First-principles data

Formula & Case & Functional & Remark & Result \\
\hline
m-HfO$_{2}$ (110) slab in vacuum (P21/c, 8 cation layers) & under +3% biaxial strain, clean surfaces & HSE06 on r2SCAN+rVV10 geometries & not checked against measurements; the k-mesh can miss a band edge & E$_{vac}$ − E$_{CBM}$(bulk) averaged over both faces 1.16 eV \\
a free-standing (101) film of 4 cation layers cut from polar orthorhombic (Pca21) Hf0.5Zr0.5O2 & polar axis c, Hf and Zr in alternate planes, with 1 × (F⁻ added on the positive face and O replaced by F on the negative face) per 37 Å² cell & r2SCAN+rVV10 & not checked against measurements; the k-mesh can miss a band edge & EA (bulk band edge, positive polar face) 2.71 eV; bulk-referenced electron affinity (negative polarization face) 3.64 eV \\
unsupported 6-cation-layer (100) slab cleaved from ferroelectric o-ZrO$_{2}$ (Pca21) & clean slab at +3% equibiaxial strain, polar axis along [001] & HSE06 on r2SCAN+rVV10 geometries & not checked against measurements; it may have no barrier to the lower form; only metastable; the k-mesh can miss a band edge & electron affinity from the bulk band edge for the surface with the higher vacuum level 3.00 eV; electron affinity from the bulk CBM at the surface with the lower vacuum level 2.86 eV \\